- tetragonal Ag3 Al4 Cu1 Te8 in P-4, tetragonal: PET-OMat-S+D3(BJ) (machine-learned potential) K0 51 GPa
- As2SSe2 in R-3m, at 4 GPa: rev-vdW-DF2 (remark: doubtful: the gap is so narrow that the bands may be crossed or inverted) calculated VBM–CBM gap 0.0 eV [experiment: As2SSe2 (amorphous) at ambient pressure: optical gap = 1.94 eV]